diamond (C), substitutional Mn impurity, charge +1, spin 1, about C3v symmetry, nucleus: C with 3 C at 1.51 Å and 1 Mn at 1.77 Å, 1.77 Å from the atom with the most spin, mean of 4 alike / HSE06 / principal ¹³C hyperfine coupling constant of smallest magnitude: -20.2 MHz / middle principal component of the carbon-13 HFC tensor (ordered by magnitude): -20.2 MHz / largest-magnitude principal value of the ¹³C hyperfine tensor: -28.5 MHz / core-polarization correction to the ¹³C Fermi-contact hyperfine coupling: 7.86 MHz